Calculated properties

| crystal | space group | case | functional | remark | result |
|---|---|---|---|---|---|
| ordered Sr₀.₂₅Ca₀.₇₅Ge | Cm, monoclinic | -1% [100] uniaxial strain | HSE12s | - | volume 26 A^3/atom |
| T′-La2CuO4 | I4/mmm | +2% biaxial strain in the (001) plane | vdW-DF3-opt1 | - | mean density of states in a window of roughly ±0.2 eV centred on EF 0.195 states/eV per atom; E(ε) − E(0) 10.66 meV per atom; average in-plane stress (tensile positive) 6.165 GPa |
| ZnAg₃ | Pm-3m, cubic | - | DFT-HSE06 | without LO-TO splitting | maximum zone-center phonon frequency (no LO-TO splitting) 161 1/cm |
| MoGeAs | P4/nmm | on the lattice of NbGeAs | HISS+SOC | - | calculated band gap Eg 0.0 eV |
| Ti₂PdN | R3m, rhombohedral | - | DFT-PBEsol | - | mean density of states in a window of roughly ±0.2 eV centred on EF 0.762 states/eV per atom; avg. Fermi velocity vF 2.464 10⁵ m/s; GH 73.07 GPa; Young's modulus E in the Hill approximation 195.7 GPa; C11 315.6 GPa; C12 160.3 GPa |
| BAl3P3Sb | Amm2 | - | SOGGA | - | electron effective mass 0.32 mₑ |
| FeCu2Ga4 | I4/mmm | - | MACE-MPA-0 (machine-learned potential) | without LO-TO splitting | maximum zone-center phonon frequency (no LO-TO splitting) 243 1/cm |
| ordered HgS₀.₅Te₀.₅ | I-42d, tetragonal | - | DFT-r2SCAN | without LO-TO splitting | maximum zone-center phonon frequency (no LO-TO splitting) 247 1/cm |
| Cu2HgSnS2Te2 | Fmm2 | - | DFT-r2SCAN | - | volume 26 A^3/atom |
| RbBeBr₃ | Cmc2₁, orthorhombic | - | DFT-PBEsol | - | harmonic mean of the directional hole effective masses 1.452 mₑ; maximum phonon frequency at Γ (simulation cell) 543.6 1/cm |
| CdZnSnSe₄ | I-4, tetragonal | biaxially strained by -1% in the (001) plane | DFT-PBEsol | without LO-TO splitting | maximum zone-center phonon frequency (no LO-TO splitting) 241 1/cm |
| Cs₂KOCl | P4/mmm, tetragonal | - | SevenNet-l3i5 (machine-learned potential) | - | GH 6.33 GPa; Young's modulus E in the Hill approximation 16.65 GPa; C11 28.53 GPa; C12 7.47 GPa; C13 6.76 GPa; C33 36.41 GPa |